Computed values

CaRh6SiAs3 (P-6m2) by DFT (r2SCAN) => bulk modulus K 193 GPa
elpasolite Cs2NaYF6 (Fm-3m) by DFT (r2SCAN) => valence-band separation E$_{v1}$ − E$_{v2}$ 0.00 eV
MnF4 (Cmce) by r2SCAN+U+rVV10 => occupation n_3d per Mn atom 4.6, occupied Mn 3d band centre relative to the VBM -4.20 eV, occupation n_2p per F atom 5.5, occupied F 2p band centre relative to the VBM -2.91 eV
TbWN3 (P21/m) by DFT (r2SCAN) (remark: 4f levels left out) => E_above_hull 6 meV atom⁻¹, volumetric mass density 8.20 g/cm³, formation energy with SOC -1.184 eV per atom
Y12MgCo6 (Im-3) by DFT (r2SCAN) => occupation n_4d per Y atom 2.1, centre of gravity of the occupied Y 4d states with respect to the Fermi energy -1.40 eV, occupation n_3d per Co atom 7.9, centre of gravity of the occupied Co 3d states with respect to the Fermi energy -1.80 eV
SrZn(OH)$_{4}$·H$_{2}$O (P$\bar{1}$, no. 2) by DFT (r2SCAN) => mean net atomic charge of Sr from Bader analysis 1.68 e, mean net atomic charge of Zn from Bader analysis 1.31 e, mean net atomic charge of O from Bader analysis -1.30 e, mean net atomic charge of H from Bader analysis 0.59 e
Cu2Au2Si (Fmm2) by DFT (r2SCAN) => Cu 3d PDOS at E$_{F}$ (states/eV/Cu atom) 0.057, Au 5d PDOS at E$_{F}$ (states/eV/Au atom) 0.046, Si 3p PDOS at E$_{F}$ (states/eV/Si atom) 0.23
FrRhH4 (C2/c) by DFT (r2SCAN) => E$_{f}$ -0.20 eV per atom
B$_{2}$F$_{8}$Mg (C2/m, no. 12) by r2SCAN with spin–orbit coupling => r2SCAN gap with SOC 9.34 eV
AlF$_{5}$Tl$_{2}$ (Cmcm, no. 63) by DFT (r2SCAN) => electron DOS effective mass 0.76 m_0, effective DOS N$_{c}$ (T = 300 K) 1.7e+19 cm^-3, energy offset of the second conduction band from the first 0.93 eV, effective hole mass 1.1 m_0, hole density-of-states effective mass 1.4 m_0, N$_{v}$ at room temperature 4.1e+19 cm^-3
La5CoAg2 (Pbam) by DFT (r2SCAN) => m(Co) 0.04 μ_B
CaPtY (C2/m, no. 12) by DFT (r2SCAN) => ħω_p 2.93 eV, v$_{F}$,rms 3.16 ×10⁵ m/s, ρ$_{0λ}$ product 20.5 ×10⁻¹⁶ Ω m², lowest plasma frequency ω$_{p}$ 2.55 eV, maximum plasma frequency 3.21 eV, resistivity × MFP along the best axis 18.6 ×10⁻¹⁶ Ω m²
ordered Cs$_{0.5}$Li$_{0.5}$Te (I$\bar{4}$2d, no. 122) by r2SCAN+rVV10 => λ at the reflectance dip 650 nm, R at the reflectance dip 7 %
CuHf$_{2}$Ru (P4/mmm, no. 123) by DFT (r2SCAN) => cell volume per atom 16.8 Å³/atom
AgPdY$_{4}$ (F$\bar{4}$3m, no. 216) by DFT (r2SCAN) => principal EFG component V$_{zz}$ at the Pd site 12.9 ×10²¹ V/m², η$_{Q}$(Pd) 0.00, magnitude of C$_{Q}$(Pd) 206 MHz, highest-frequency Pd NQR line 61.8 MHz, principal EFG component V$_{zz}$ at the Ag site 0.50 ×10²¹ V/m², η$_{Q}$(Ag) 0.00
CCaInLa$_{2}$ (P4/mmm, no. 123) by DFT (r2SCAN) => ε$_{2}$ at 0.5 eV excluding the intraband (Drude) term 37, ε$_{2}$ at 0.75 eV excluding the intraband (Drude) term 17, ε$_{2}$ at 1 eV excluding the intraband (Drude) term 13, ε$_{2}$ at 1.25 eV excluding the intraband (Drude) term 13, ε$_{2}$ at 1.5 eV excluding the intraband (Drude) term 12, ε$_{2}$ at 2 eV excluding the intraband (Drude) term 14